Computed values

compound	theory	result
InAs<sub>0.875</sub>Sb<sub>0.125</sub>/In<sub>0.5625</sub>Al<sub>0.4375</sub>As heterojunction grown on GaSb(001)	HSE06 with spin–orbit coupling	conduction band discontinuity ΔE<sub>c</sub> (positive if higher in In<sub>0.5625</sub>Al<sub>0.4375</sub>As) 0.527 eV; valence band discontinuity ΔE<sub>v</sub> (positive if higher in InAs<sub>0.875</sub>Sb<sub>0.125</sub>) 0.225 eV; calculated band gap of InAs<sub>0.875</sub>Sb<sub>0.125</sub> 0.135 eV; calculated band gap of In<sub>0.5625</sub>Al<sub>0.4375</sub>As 0.887 eV
Al<sub>0.125</sub>Ga<sub>0.875</sub>As<sub>0.625</sub>Sb<sub>0.375</sub>/In<sub>0.4375</sub>Al<sub>0.5625</sub>As heterojunction grown on InP(001)	HSE06 with spin–orbit coupling	conduction band discontinuity ΔE<sub>c</sub> (positive if higher in In<sub>0.4375</sub>Al<sub>0.5625</sub>As) 0.107 eV; valence band discontinuity ΔE<sub>v</sub> (positive if higher in Al<sub>0.125</sub>Ga<sub>0.875</sub>As<sub>0.625</sub>Sb<sub>0.375</sub>) 0.613 eV; calculated band gap of Al<sub>0.125</sub>Ga<sub>0.875</sub>As<sub>0.625</sub>Sb<sub>0.375</sub> 0.809 eV; calculated band gap of In<sub>0.4375</sub>Al<sub>0.5625</sub>As 1.53 eV
In<sub>0.5625</sub>Ga<sub>0.4375</sub>As/In<sub>0.5</sub>Al<sub>0.5</sub>As<sub>0.0625</sub>P<sub>0.9375</sub> heterojunction grown on InP(001)	HSE06 with spin–orbit coupling	conduction band discontinuity ΔE<sub>c</sub> (positive if higher in In<sub>0.5</sub>Al<sub>0.5</sub>As<sub>0.0625</sub>P<sub>0.9375</sub>) 0.654 eV; valence band discontinuity ΔE<sub>v</sub> (positive if higher in In<sub>0.5625</sub>Ga<sub>0.4375</sub>As) 0.541 eV; calculated band gap of In<sub>0.5625</sub>Ga<sub>0.4375</sub>As 0.601 eV; calculated band gap of In<sub>0.5</sub>Al<sub>0.5</sub>As<sub>0.0625</sub>P<sub>0.9375</sub> 1.80 eV
Zn<sub>0.4375</sub>Cd<sub>0.5625</sub>Se/Zn<sub>0.375</sub>Mg<sub>0.625</sub>Se<sub>0.75</sub>Te<sub>0.25</sub> heterojunction grown on InP(001)	HSE06 with spin–orbit coupling	conduction band discontinuity ΔE<sub>c</sub> (positive if higher in Zn<sub>0.375</sub>Mg<sub>0.625</sub>Se<sub>0.75</sub>Te<sub>0.25</sub>) 0.771 eV; valence band discontinuity ΔE<sub>v</sub> (positive if higher in Zn<sub>0.4375</sub>Cd<sub>0.5625</sub>Se) 0.00352 eV; calculated band gap of Zn<sub>0.4375</sub>Cd<sub>0.5625</sub>Se 1.68 eV; calculated band gap of Zn<sub>0.375</sub>Mg<sub>0.625</sub>Se<sub>0.75</sub>Te<sub>0.25</sub> 2.46 eV
CdTe/Zn0.3125Cd0.1875Mg0.5Te on CdTe(001)	HSE06 with spin–orbit coupling	conduction band discontinuity ΔE<sub>c</sub> (positive if higher in Zn<sub>0.3125</sub>Cd<sub>0.1875</sub>Mg<sub>0.5</sub>Te) 0.591 eV; valence band discontinuity ΔE<sub>v</sub> (positive if higher in CdTe) 0.231 eV; calculated band gap of CdTe 1.27 eV; calculated band gap of Zn<sub>0.3125</sub>Cd<sub>0.1875</sub>Mg<sub>0.5</sub>Te 2.09 eV
Al<sub>0.0625</sub>Ga<sub>0.9375</sub>As<sub>0.4375</sub>Sb<sub>0.5625</sub>/GaAs<sub>0.75</sub>Sb<sub>0.25</sub> heterojunction grown on InP(001)	HSE06 with spin–orbit coupling	conduction band discontinuity ΔE<sub>c</sub> (positive if higher in GaAs<sub>0.75</sub>Sb<sub>0.25</sub>) -0.283 eV; valence band discontinuity ΔE<sub>v</sub> (positive if higher in Al<sub>0.0625</sub>Ga<sub>0.9375</sub>As<sub>0.4375</sub>Sb<sub>0.5625</sub>) 0.106 eV; calculated band gap of Al<sub>0.0625</sub>Ga<sub>0.9375</sub>As<sub>0.4375</sub>Sb<sub>0.5625</sub> 0.777 eV; calculated band gap of GaAs<sub>0.75</sub>Sb<sub>0.25</sub> 0.600 eV
Zn<sub>0.375</sub>Cd<sub>0.625</sub>Se/Zn<sub>0.375</sub>Mg<sub>0.625</sub>Se heterojunction grown on Zn<sub>0.625</sub>Cd<sub>0.375</sub>Se(001)	HSE06 with spin–orbit coupling	conduction band discontinuity ΔE<sub>c</sub> (positive if higher in Zn<sub>0.375</sub>Mg<sub>0.625</sub>Se) 0.801 eV; valence band discontinuity ΔE<sub>v</sub> (positive if higher in Zn<sub>0.375</sub>Cd<sub>0.625</sub>Se) 0.569 eV; calculated band gap of Zn<sub>0.375</sub>Cd<sub>0.625</sub>Se 1.60 eV; calculated band gap of Zn<sub>0.375</sub>Mg<sub>0.625</sub>Se 2.97 eV
Zn<sub>0.3125</sub>Cd<sub>0.6875</sub>Se/Zn<sub>0.25</sub>Cd<sub>0.4375</sub>Mg<sub>0.3125</sub>Se heterojunction grown on InP(001)	HSE06 with spin–orbit coupling	conduction band discontinuity ΔE<sub>c</sub> (positive if higher in Zn<sub>0.25</sub>Cd<sub>0.4375</sub>Mg<sub>0.3125</sub>Se) 0.310 eV; valence band discontinuity ΔE<sub>v</sub> (positive if higher in Zn<sub>0.3125</sub>Cd<sub>0.6875</sub>Se) 0.263 eV; calculated band gap of Zn<sub>0.3125</sub>Cd<sub>0.6875</sub>Se 1.56 eV; calculated band gap of Zn<sub>0.25</sub>Cd<sub>0.4375</sub>Mg<sub>0.3125</sub>Se 2.13 eV